ZrTi2Mn (P4/mmm) / HSE06 hybrid DFT / computed bandgap energy: 0.00 eV
La<sub>8</sub>P<sub>4</sub>Se<sub>3</sub> (C2/m, #12) / HSE06 hybrid DFT / computed bandgap energy: 0.00 eV